Within r²SCAN, Zr4Ir2N [#227] is found to have a net transport spin polarization along the majority-spin direction of 0.00 %, a smallest principal value of the plasma frequency tensor of 2.15 eV, an intraband plasma frequency maximised over crystal directions of 2.15 eV, a ρ0λ of 23.9 10⁻¹⁶ Ω m², a minimum ρλ over the transport axes of 23.9 10⁻¹⁶ Ω m² and a ρ0λ along the worst transport axis of 23.9 10⁻¹⁶ Ω m².

Pd4Pt5 [I4/mmm] was studied in r²SCAN+rVV10, where its net transport spin polarization along the majority-spin direction equals -4 %, its vF (rms) equals 3.93 10⁵ m/s, its smallest principal value of the plasma frequency tensor equals 6.69 eV, its ρ0λ equals 5.2 10⁻¹⁶ Ω m², its minimum ρλ over the transport axes equals 5.2 10⁻¹⁶ Ω m² and its ρ0λ along the worst transport axis equals 5.3 10⁻¹⁶ Ω m².

Ti2TaMo2 [#166] was studied in r²SCAN, where its net transport spin polarization along the majority-spin direction equals 1 %, its smallest principal value of the plasma frequency tensor equals 3.88 eV, its intraband plasma frequency maximised over crystal directions equals 4.12 eV, its ρ0λ equals 10.4 10⁻¹⁶ Ω m², its minimum ρλ over the transport axes equals 10.0 10⁻¹⁶ Ω m² and its ρ0λ along the worst transport axis equals 10.6 10⁻¹⁶ Ω m².

LiSrIn4 [#71] was studied in r²SCAN, where its net transport spin polarization along the majority-spin direction equals 0.00 %, its smallest principal value of the plasma frequency tensor equals 4.07 eV, its intraband plasma frequency maximised over crystal directions equals 4.27 eV, its ρ0λ equals 25.2 10⁻¹⁶ Ω m², its minimum ρλ over the transport axes equals 22.7 10⁻¹⁶ Ω m² and its ρ0λ along the worst transport axis equals 27.0 10⁻¹⁶ Ω m².

TaAu3 [P4/mmm] was studied in r²SCAN, where its net transport spin polarization along the majority-spin direction equals 0.00 %, its smallest principal value of the plasma frequency tensor equals 5.15 eV, its intraband plasma frequency maximised over crystal directions equals 7.16 eV, its ρ0λ equals 9.1 10⁻¹⁶ Ω m², its minimum ρλ over the transport axes equals 7.7 10⁻¹⁶ Ω m² and its ρ0λ along the worst transport axis equals 14.0 10⁻¹⁶ Ω m².

Within r²SCAN+rVV10, KTa2Te4 [#12] is found to have a net transport spin polarization along the majority-spin direction of 0.00 %, a vF (rms) of 2.46 10⁵ m/s, a smallest principal value of the plasma frequency tensor of 1.01 eV, a ρ0λ of 49.1 10⁻¹⁶ Ω m², a minimum ρλ over the transport axes of 27.9 10⁻¹⁶ Ω m² and a ρ0λ along the worst transport axis of 100.5 10⁻¹⁶ Ω m².

β-molybdenum diboride [#166] was studied in r²SCAN+rVV10, where its net transport spin polarization along the majority-spin direction equals 0.00 %, its vF (rms) equals 6.80 10⁵ m/s, its smallest principal value of the plasma frequency tensor equals 5.57 eV, its ρ0λ equals 8.9 10⁻¹⁶ Ω m², its minimum ρλ over the transport axes equals 6.9 10⁻¹⁶ Ω m² and its ρ0λ along the worst transport axis equals 10.4 10⁻¹⁶ Ω m².

Within r²SCAN+rVV10, TlSn2Se3 [Immm] is found to have a net transport spin polarization along the majority-spin direction of 0.00 %, a vF (rms) of 6.82 10⁵ m/s, a smallest principal value of the plasma frequency tensor of 3.67 eV, a ρ0λ of 19.9 10⁻¹⁶ Ω m², a minimum ρλ over the transport axes of 13.5 10⁻¹⁶ Ω m² and a ρ0λ along the worst transport axis of 27.1 10⁻¹⁶ Ω m².

Within r²SCAN, Hf2NiN [#63] is found to have a net transport spin polarization along the majority-spin direction of 0.00 %, a smallest principal value of the plasma frequency tensor of 3.37 eV, an intraband plasma frequency maximised over crystal directions of 4.36 eV, a ρ0λ of 14.0 10⁻¹⁶ Ω m², a minimum ρλ over the transport axes of 12.2 10⁻¹⁶ Ω m² and a ρ0λ along the worst transport axis of 16.9 10⁻¹⁶ Ω m².

Within r²SCAN, Ba4AlSi3 [#38] is found to have a net transport spin polarization along the majority-spin direction of 0.00 %, a smallest principal value of the plasma frequency tensor of 0.69 eV, an intraband plasma frequency maximised over crystal directions of 2.11 eV, a ρ0λ of 58.1 10⁻¹⁶ Ω m², a minimum ρλ over the transport axes of 35.2 10⁻¹⁶ Ω m² and a ρ0λ along the worst transport axis of 255.6 10⁻¹⁶ Ω m².

KIrSi [#129] was studied in r²SCAN, where its net transport spin polarization along the majority-spin direction equals 0.00 %, its smallest principal value of the plasma frequency tensor equals 0.12 eV, its intraband plasma frequency maximised over crystal directions equals 2.73 eV, its ρ0λ equals 56.8 10⁻¹⁶ Ω m², its minimum ρλ over the transport axes equals 37.9 10⁻¹⁶ Ω m² and its vF (rms) equals 5.69 10⁵ m/s.

Within r²SCAN, NiCo2S4 [Fd-3m] is found to have a net transport spin polarization along the majority-spin direction of 0.00 %, a smallest principal value of the plasma frequency tensor of 2.75 eV, an intraband plasma frequency maximised over crystal directions of 2.75 eV, a ρ0λ of 22.2 10⁻¹⁶ Ω m², a minimum ρλ over the transport axes of 22.2 10⁻¹⁶ Ω m² and a ρ0λ along the worst transport axis of 22.2 10⁻¹⁶ Ω m².

Ti5BSb3 [P63/mcm] was studied in r²SCAN, where its net transport spin polarization along the majority-spin direction equals 0.00 %, its smallest principal value of the plasma frequency tensor equals 2.09 eV, its intraband plasma frequency maximised over crystal directions equals 2.32 eV, its ρ0λ equals 31.9 10⁻¹⁶ Ω m², its minimum ρλ over the transport axes equals 27.7 10⁻¹⁶ Ω m² and its ρ0λ along the worst transport axis equals 34.5 10⁻¹⁶ Ω m².

Within r²SCAN, Sb3Te2 [R-3m] is found to have a net transport spin polarization along the majority-spin direction of 0.00 %, a smallest principal value of the plasma frequency tensor of 4.20 eV, an intraband plasma frequency maximised over crystal directions of 4.81 eV, a ρ0λ of 17.7 10⁻¹⁶ Ω m², a minimum ρλ over the transport axes of 16.6 10⁻¹⁶ Ω m² and a ρ0λ along the worst transport axis of 20.4 10⁻¹⁶ Ω m².

Nb3Se2 [#139] was studied in r²SCAN, where its net transport spin polarization along the majority-spin direction equals 0.00 %, its smallest principal value of the plasma frequency tensor equals 1.63 eV, its intraband plasma frequency maximised over crystal directions equals 4.94 eV, its ρ0λ equals 18.1 10⁻¹⁶ Ω m², its minimum ρλ over the transport axes equals 12.7 10⁻¹⁶ Ω m² and its ρ0λ along the worst transport axis equals 120.0 10⁻¹⁶ Ω m².

Sc2CoGa8 [#123] was studied in r²SCAN, where its net transport spin polarization along the majority-spin direction equals 0.00 %, its smallest principal value of the plasma frequency tensor equals 3.55 eV, its intraband plasma frequency maximised over crystal directions equals 5.48 eV, its ρ0λ equals 15.0 10⁻¹⁶ Ω m², its minimum ρλ over the transport axes equals 12.5 10⁻¹⁶ Ω m² and its ρ0λ along the worst transport axis equals 25.5 10⁻¹⁶ Ω m².